Computed values

Calculations on Cu(100) with one Cu atom 1.8 Å below the surface replaced by Si with rev-vdW-DF2 (remark: this method missed its lab check on pure metals) yield a substitution energy (Si taken from solid Si, Cu returned to solid Cu) of -0.15 eV and a segregation energy (from the like site 5.4 Å deep, negative if this site is favored) of 0.12 eV.
With rev-vdW-DF2, we obtain for substitutional S at a lattice site 4.0 Å below the stepped Mo(321) surface (remark: this method missed its lab check on pure metals) a substitution energy (S taken from gaseous H2S minus H2, Mo returned to solid Mo) of 1.11 eV.
Calculations on substitutional P at a top-layer Si site of the Si-terminated IrSi(011) surface (cell edges b₀ < a₀ < c₀) with BEEF-vdW on rescaled rev-vdW-DF2 geometries (remark: the same calculation in rev-vdW-DF2 missed its lab check on pure metals) yield a substitution energy (P taken from gaseous PH3 minus 3/2 H2, Si returned to solid Si) of -0.26 eV and a segregation energy (from the like site 4.5 Å deep, negative if this site is favored) of -0.46 eV.
Calculations on Ag in place of one Pt atom 1.0 Å below the Si-terminated PtSi(011) surface (axes b < a < c, Ag relaxes off the site) with BEEF-vdW on rescaled rev-vdW-DF2 geometries (remark: the same calculation in rev-vdW-DF2 missed its lab check on pure metals) yield a substitution energy (Ag taken from solid Ag, Pt returned to solid Pt) of 1.71 eV and a segregation energy (from the like site 4.0 Å deep, negative if this site is favored) of -0.52 eV.
Calculations on B in place of one Si atom in the top plane of the Si-terminated tetragonal MoSi2(112) surface (B relaxes off the site) with r2SCAN+rVV10 on rescaled rev-vdW-DF2 geometries (remark: the same calculation in rev-vdW-DF2 missed its lab check on pure metals) yield a substitution energy (B taken from gaseous BH3 minus 3/2 H2, Si returned to solid Si) of -0.51 eV and a segregation energy (from the like site 4.4 Å deep, negative if this site is favored) of -1.37 eV.
Calculations on Ru_Ni in FM Ni(111) (site depth 2.0 Å) with r2SCAN+rVV10 on rescaled rev-vdW-DF2 geometries (remark: the same calculation in rev-vdW-DF2 missed its lab check on pure metals) yield a substitution energy (Ru taken from solid Ru, Ni returned to ferromagnetic solid Ni) of 0.47 eV and a segregation energy (from the like site 4.0 Å deep, negative if this site is favored) of 0.00 eV.
Calculations on Ru(10-10) with one Ru atom 4.6 Å below the surface replaced by Br with RPBE on rescaled rev-vdW-DF2 geometries (remark: the same calculation in rev-vdW-DF2 missed its lab check on pure metals) yield a substitution energy (Br taken from gaseous HBr minus ½ H2, Ru returned to solid Ru) of 4.84 eV.
With rev-vdW-DF2, we obtain for Ni in place of one Si atom in the top plane of the Ni/Si-terminated NiSi(111) surface (indexed with b < a < c, Ni off-site after relaxation) (remark: this method missed its lab check on pure metals; a host atom moved far off its site) a substitution energy (Ni taken from ferromagnetic solid Ni, Si returned to solid Si) of 0.84 eV and a segregation energy (from the like site 4.9 Å deep, negative if this site is favored) of -0.61 eV.
With RPBE on rescaled rev-vdW-DF2 geometries, we obtain for I in place of one Ti atom in the top plane of the Si/Ti-terminated C54-TiSi2(131) surface (c > b > a cell setting, I does not stay on the site when relaxed) (remark: the same calculation in rev-vdW-DF2 missed its lab check on pure metals; metastable, as the impurity lies lower away from the site) a substitution energy (I taken from gaseous HI minus ½ H2, Ti returned to solid Ti) of 0.64 eV.
With RPBE on rescaled rev-vdW-DF2 geometries, we obtain for F in place of one Si atom in the top plane of the Ru/Si-terminated CsCl-type RuSi(110) surface (F moves off-site on relaxation) (remark: the same calculation in rev-vdW-DF2 missed its lab check on pure metals) a substitution energy (F taken from gaseous HF minus ½ H2, Si returned to solid Si) of 1.38 eV and a segregation energy (from the like site 4.2 Å deep, negative if this site is favored) of -2.67 eV.
With r2SCAN+rVV10 on rescaled rev-vdW-DF2 geometries, we obtain for C in place of one Si atom in the top plane of the Si-terminated MnP-type RhSi(011) surface (cell edges b₀ < a₀ < c₀) (remark: the same calculation in rev-vdW-DF2 missed its lab check on pure metals) a substitution energy (C taken from gaseous CH4 minus 2 H2, Si returned to solid Si) of 4.47 eV and a segregation energy (from the like site 4.2 Å deep, negative if this site is favored) of -0.81 eV.
With RPBE on rescaled rev-vdW-DF2 geometries, we obtain for arsenic incorporated at one Al lattice site 1.1 Å beneath the Al3Ta(110) surface (Al-terminated) (remark: the same calculation in rev-vdW-DF2 missed its lab check on pure metals) a substitution energy (As taken from gaseous AsH3 minus 3/2 H2, Al returned to solid Al) of 0.22 eV and a segregation energy (from the like site 4.0 Å deep, negative if this site is favored) of -0.41 eV.
Calculations on the CoSi(100) slab with one O atom substituted at the Co site 0.9 Å below its Co/Si-terminated surface (O moves off-site on relaxation) with rev-vdW-DF2 (remark: this method missed its lab check on pure metals; the clean slab may be magnetic) yield a substitution energy (O taken from gaseous H2O minus H2, Co returned to ferromagnetic solid Co) of 0.50 eV.
With r2SCAN+rVV10 on rescaled rev-vdW-DF2 geometries, we obtain for the NiAl(110) slab with one Si atom substituted at the Ni site 0.2 Å below its Al/Ni-terminated surface (remark: the same calculation in rev-vdW-DF2 missed its lab check on pure metals) a substitution energy (Si taken from solid Si, Ni returned to ferromagnetic solid Ni) of 0.73 eV and a segregation energy (from the like site 4.2 Å deep, negative if this site is favored) of -1.49 eV.
Calculations on one I atom replacing one Al atom 4.7 Å under the Al-terminated (001) face of theta-phase CuAl2 with rev-vdW-DF2 (remark: this method missed its lab check on pure metals; run without spin, though it may be magnetic) yield a substitution energy (I taken from gaseous HI minus ½ H2, Al returned to solid Al) of 2.13 eV.
With RPBE on rescaled rev-vdW-DF2 geometries, we obtain for substitutional O at a top-layer Al site of the Al-terminated RuAl(100) surface (O moves off-site on relaxation) (remark: the same calculation in rev-vdW-DF2 missed its lab check on pure metals; metastable, as the impurity lies lower away from the site) a substitution energy (O taken from gaseous H2O minus H2, Al returned to solid Al) of 2.47 eV and a segregation energy (from the like site 5.8 Å deep, negative if this site is favored) of -2.70 eV.
Calculations on Si-terminated TaSi2(10-12) with one Ta atom 4.2 Å below the surface replaced by Cu with BEEF-vdW on rescaled rev-vdW-DF2 geometries (remark: the same calculation in rev-vdW-DF2 missed its lab check on pure metals) yield a substitution energy (Cu taken from solid Cu, Ta returned to solid Ta) of 3.39 eV.
Calculations on substitutional Pt at a top-layer Si site of the Si-terminated NbSi2(10-12) surface with RPBE on rescaled rev-vdW-DF2 geometries (remark: the same calculation in rev-vdW-DF2 missed its lab check on pure metals) yield a substitution energy (Pt taken from solid Pt, Si returned to solid Si) of 0.59 eV and a segregation energy (from the like site 4.1 Å deep, negative if this site is favored) of -0.47 eV.
With BEEF-vdW on rescaled rev-vdW-DF2 geometries, we obtain for C in place of one W atom 1.5 Å below the W(100) surface (C relaxes off the site) (remark: the same calculation in rev-vdW-DF2 missed its lab check on pure metals; metastable, as a structure with a displaced host atom lies over 1 eV lower) a substitution energy (C taken from gaseous CH4 minus 2 H2, W returned to solid W) of 1.85 eV and a segregation energy (from the like site 4.6 Å deep, negative if this site is favored) of -2.49 eV.
Calculations on the Ti5Si3(0001) slab with one Ru atom substituted at the Ti site 0.2 Å below its Si/Ti-terminated surface with RPBE on rescaled rev-vdW-DF2 geometries (remark: the same calculation in rev-vdW-DF2 missed its lab check on pure metals) yield a substitution energy (Ru taken from solid Ru, Ti returned to solid Ti) of -0.08 eV and a segregation energy (from the like site 5.1 Å deep, negative if this site is favored) of -0.72 eV.
Calculations on hafnium replacing one host atom in the outermost plane of the titanium (0001) surface with BEEF-vdW on rescaled rev-vdW-DF2 geometries (remark: the same calculation in rev-vdW-DF2 missed its lab check on pure metals; magnetic, but relaxed without spin) yield a substitution energy (Hf taken from solid Hf, Ti returned to solid Ti) of 0.05 eV.
With rev-vdW-DF2, we obtain for Al/Sc-terminated Al3Sc(111) with one outermost Al atom replaced by Ni (Ni moves off-site on relaxation) (remark: this method missed its lab check on pure metals) a substitution energy (Ni taken from ferromagnetic solid Ni, Al returned to solid Al) of 0.36 eV and a segregation energy (from the like site 4.9 Å deep, negative if this site is favored) of 0.33 eV.
With RPBE on r2SCAN geometries, we obtain for substitutional silicon on an titanium site in a-TiSi (site-averaged) (remark: not checked against measurements; a learned potential made the glass) a substitution energy (against bulk Si and bulk Ti) of 1.49 eV.
Calculations on Al(111) with one Al atom 2.4 Å below the surface replaced by W with rev-vdW-DF2 (remark: this method missed its lab check on pure metals) yield a substitution energy (W taken from solid W, Al returned to solid Al) of 0.04 eV and a segregation energy (from the like site 4.7 Å deep, negative if this site is favored) of 0.40 eV.